Crystal; Symmetry; Case; Method; Remark; Result
Y2Ni3AlSi4; P-4m2, #115; -; N12; -; density of states within about 0.4 eV of the Fermi energy 0.329 states/eV per atom
Ag3PdAu2Sn8; Pm, #6; -; HSE06; -; density of states within about 0.4 eV of the Fermi energy 0.340 states/eV per atom
TiIrGe; P-62c, #190; Pb replacing Ge, 1/12 substitution; optB88-vdW; doubtful: the average over energy may be far from the value at the Fermi level itself, and can even change the other way; density of states within about 0.4 eV of the Fermi energy 0.452 states/eV per atom
Ca2Rh3As; R-3m; neutral Rh vacancy, 24-atom cell; optB88-vdW; -; density of states within about 0.4 eV of the Fermi energy 0.524 states/eV per atom
CrFe2Ni5; I4/mmm, #139; neutral Fe on the Ni site (next to 4 Fe and 8 Ni), supercell of 32 atoms; PBEsol; doubtful; "density of states within about 0.4 eV of the Fermi energy 0.988 states/eV per atom; spin polarization near E_F -50.40 %; net spin magnetic moment per cell 22.4 μ_B; maximum atom-resolved spin moment 2.649 μ_B"
Sc6ZnIn; P4/mmm, #123; -; LDA; -; density of states within about 0.4 eV of the Fermi energy 1.416 states/eV per atom
Ba3In2Sn3; P21/m, #11; -; r2SCAN; -; density of states within about 0.4 eV of the Fermi energy 0.348 states/eV per atom
Sc2HfN2; R-3m, #166; neutral Sc vacancy defect, supercell of 35 atoms; PBEsol; -; density of states within about 0.4 eV of the Fermi energy 0.519 states/eV per atom
CaCoGa4; P21/m, #11; Ir replacing Co, 1/4 substitution; PBEsol; -; density of states within about 0.4 eV of the Fermi energy 0.490 states/eV per atom
Ta3InB2; P63/mmc, #194; Mo replacing Ta (3-fold site), 1/18 substitution; LDA; -; density of states within about 0.4 eV of the Fermi energy 0.309 states/eV per atom
CoPt3Ni2Cu2Al8; I4mm, #107; -; GAM; -; "density of states within about 0.4 eV of the Fermi energy 0.338 states/eV per atom; spin polarization near E_F -9.42 %; maximum atom-resolved spin moment 1.059 μ_B"
SrLaPt2P2; P-3m1; neutral Sr-on-La antisite, 24-atom cell; r2SCAN; -; density of states within about 0.4 eV of the Fermi energy 0.366 states/eV per atom
CaPd4Al6; P-6m2, #187; neutral native Al interstitial, supercell of 33 atoms; r2SCAN+SOC; -; density of states within about 0.4 eV of the Fermi energy 0.302 states/eV per atom
HfRu2Si2; I4/mmm, #139; Ge replacing Si, 1/10 substitution; PBEsol; -; density of states within about 0.4 eV of the Fermi energy 0.415 states/eV per atom
SrAu2In; R-3m, #166; -; LDA; -; density of states within about 0.4 eV of the Fermi energy 0.453 states/eV per atom
Ru2In3Pb; Fmmm; -; r2SCAN; -; density of states within about 0.4 eV of the Fermi energy 0.527 states/eV per atom
Au7Ag3; C2/m; Cd substituting for Ag (next to 2 Ag and 10 Au), 16.7% Cd; r2SCAN+SOC; doubtful: the k-mesh, or the interpolation on it, may be too coarse; density of states within about 0.4 eV of the Fermi energy 0.257 states/eV per atom
A15 Mo3Ge; Pm-3n, #223; neutral Mo vacancy defect, supercell of 32 atoms; LDA; -; density of states within about 0.4 eV of the Fermi energy 0.523 states/eV per atom
BaCuAlSi2; I-4m2, #119; Sn replacing Si, 1/10 substitution; optB88-vdW; -; density of states within about 0.4 eV of the Fermi energy 0.268 states/eV per atom
La3Au8Al3; P-1; neutral Au vacancy (site 3 of 4), 28-atom cell; HSE06; -; density of states within about 0.4 eV of the Fermi energy 0.452 states/eV per atom
NbTi2Si2C5; P3m1, #156; -; r2SCAN+rVV10; -; density of states within about 0.4 eV of the Fermi energy 0.307 states/eV per atom
La2Ir4RhGe3; C222, #21; Fe replacing Ir (site 1 of 3), 1/12 substitution; r2SCAN-L; -; density of states within about 0.4 eV of the Fermi energy 0.616 states/eV per atom
Ti2PdAl8; P4/mmm, #123; neutral Al vacancy defect (site 1 of 3), supercell of 44 atoms; PBEsol; -; density of states within about 0.4 eV of the Fermi energy 0.481 states/eV per atom
CaY2In9; P4/mmm; neutral In vacancy (site 2 of 4), 24-atom cell; r2SCAN+rVV10; doubtful; density of states within about 0.4 eV of the Fermi energy 0.443 states/eV per atom